Computed values

In₅N₃Sb₂ (space group R3̄m)
functional: HISS
theoretical Eg: 0.00 eV

Ba₂CuZn (space group R3m), P = 1.5 GPa
functional: HSE06
theoretical Eg: 0.00 eV